GGA-PBEsol predicts that Sn substituting for Si in ZrSiP2 in Pm (25% Sn) has a DOS within ~0.4 eV of EF of 0.091 states/eV per atom.
LAK gives Nb5WGa2 in P-4m2 a DOS within ~0.4 eV of EF of 1.011 states/eV per atom.
GGA-PBEsol gives Mo5V3N8 in No. 10 a DOS within ~0.4 eV of EF of 0.375 states/eV per atom.
HSE06 predicts that a Ni_Co center in Co6Zr2B in No. 225 (1 out of 24) (remark: doubtful: the cells may differ in a second way, such as a distortion that only some of them made, so their differences needn't come from the stated change) has a DOS within ~0.4 eV of EF of 0.254 states/eV per atom, a spin polarisation near the Fermi level of -6.70 %, a net spin magnetisation per cell of 22.04 μ_B and a max. atomic spin moment ms of 1.663 μ_B.
r²SCAN predicts that a neutral Al_Sn center in Sn2AlLa9 in No. 123 (24-atom supercell) has a DOS within ~0.4 eV of EF of 1.143 states/eV per atom.
optPBE-vdW predicts that a neutral N_i center in Al12Ga3Zn in No. 123 (32-atom supercell) has a DOS within ~0.4 eV of EF of 0.377 states/eV per atom.
r²SCAN predicts that a neutral Sn_i center in SnFeCu2S4 in No. 111 (32-atom supercell) has a DOS within ~0.4 eV of EF of 0.257 states/eV per atom, a spin polarisation near the Fermi level of -9.22 %, a net spin magnetisation per cell of 0.946 μ_B and a max. atomic spin moment ms of 3.287 μ_B.
HSE06 gives a neutral Sc_Zn center (site 2 of 3) in Zn5Sc6Si in No. 65 (36-atom supercell) a DOS within ~0.4 eV of EF of 0.556 states/eV per atom.
HSE06 predicts that a Mn_Nb center in RhNb3 in No. 223 (1 out of 24) has a DOS within ~0.4 eV of EF of 0.537 states/eV per atom, a spin polarisation near the Fermi level of 5.76 % and a max. atomic spin moment ms of 4.164 μ_B.
HSE06 gives AuPd2Te6 in No. 162 a DOS within ~0.4 eV of EF of 0.454 states/eV per atom.
optB88-vdW predicts that a Ta_Mo center (site 2 of 3) in Mo3TiS2Se6 in No. 156 (1 out of 12) has a DOS within ~0.4 eV of EF of 0.256 states/eV per atom.
BEEF-vdW gives a neutral Sr_Ca center (site 3 of 3) in Ag6Ca5Sr in No. 10 (24-atom supercell) a DOS within ~0.4 eV of EF of 0.695 states/eV per atom.
r2SCAN+rVV10 gives a Sb_W center (site 2 of 2) in VMoW2Se8 in No. 25 (1 out of 4) a DOS within ~0.4 eV of EF of 0.431 states/eV per atom.
GGA-PBEsol gives a Cd_Mn center in Sn4FeMn in No. 97 (1 out of 4) a DOS within ~0.4 eV of EF of 0.625 states/eV per atom, a spin polarisation near the Fermi level of -23.27 %, a net spin magnetisation per cell of 10.37 μ_B and a max. atomic spin moment ms of 2.288 μ_B.
MGGAC predicts that ZnAg2Mg in No. 225 has a DOS within ~0.4 eV of EF of 0.269 states/eV per atom.
HSE06 gives a neutral Ni_Cr center in L12 Ni3Cr in No. 221 (32-atom supercell) a DOS within ~0.4 eV of EF of 0.364 states/eV per atom, a spin polarisation near the Fermi level of 14.95 %, a net spin magnetisation per cell of 36.67 μ_B and a max. atomic spin moment ms of 3.205 μ_B.
r²SCAN gives Al substituting for Ga (next to 8 Ga, 2 Mg and 2 Zn) in MgZnGa6 in P4/mmm (1 in 24) a DOS within ~0.4 eV of EF of 0.343 states/eV per atom.
HISS gives a Pb_Al center in BiAlS2 in No. 12 (1 out of 8) (remark: doubtful) a DOS within ~0.4 eV of EF of 0.119 states/eV per atom.
r²SCAN gives a Nb_V center in AgVZr in No. 129 (1 out of 8) a DOS within ~0.4 eV of EF of 0.862 states/eV per atom.
r2SCAN-L gives a Si_Al center (next to 4 Al and 8 Ti) in Al4TaTi3 in No. 123 (1 out of 16) a DOS within ~0.4 eV of EF of 0.720 states/eV per atom.
rVV10 gives a Bi_Ta center in Pt3Ta2S2Se8 in No. 2 (1 out of 4) a DOS within ~0.4 eV of EF of 0.299 states/eV per atom.
r²SCAN gives Ta2Zr10AsN11 in No. 1 a DOS within ~0.4 eV of EF of 0.324 states/eV per atom.
GGA-PBEsol predicts that a neutral v_Ir center (site 1 of 4) in Ir9FeV2 in No. 123 (48-atom supercell) (remark: not the ground state) has a DOS within ~0.4 eV of EF of 0.804 states/eV per atom, a spin polarisation near the Fermi level of 4.56 %, a net spin magnetisation per cell of 12.94 μ_B and a max. atomic spin moment ms of 2.794 μ_B.
r²SCAN predicts that Fe6MgGe4 in No. 166 has a DOS within ~0.4 eV of EF of 0.429 states/eV per atom, a spin polarisation near the Fermi level of -16.46 % and a max. atomic spin moment ms of 2.723 μ_B.
GGA-PBEsol predicts that a Mg_Au center in Au2Ti in No. 139 (with 5.56% magnesium) has a DOS within ~0.4 eV of EF of 0.780 states/eV per atom, a spin polarisation near the Fermi level of 22.95 %, a net spin magnetisation per cell of 3.56 μ_B and a max. atomic spin moment ms of 0.359 μ_B.
r2SCAN+rVV10 predicts that Nb-site vanadium in Ni5Nb in No. 216 (1 out of 4) has a DOS within ~0.4 eV of EF of 0.902 states/eV per atom.
HSE03 gives Au6Ag2Zn3 in C2/m a DOS within ~0.4 eV of EF of 0.228 states/eV per atom.
GGA-PBEsol gives Mg substituting for Bi in LaCu2BiO2Te2 in P4mm (1 in 4) a DOS within ~0.4 eV of EF of 0.169 states/eV per atom.
r2SCAN+rVV10 gives a Zn_Cu center (next to 3 In and 6 Y) in InCuY in No. 157 (1 out of 9) a DOS within ~0.4 eV of EF of 0.471 states/eV per atom.
PBEsol+D3(BJ) gives a P_Ge center (next to 2 Ge and 2 Sn) in SnGe in No. 8 (1 out of 18) a DOS within ~0.4 eV of EF of 0.154 states/eV per atom.
AM05 predicts that Pd substituting for Ir (12-fold site) in Hf3Ir5B2 in P4/mbm (10% Pd) has a DOS within ~0.4 eV of EF of 0.391 states/eV per atom.
r²SCAN predicts that a neutral La vacancy in rock-salt LaSb in Fm-3m (32-atom cell) has a DOS within ~0.4 eV of EF of 0.401 states/eV per atom.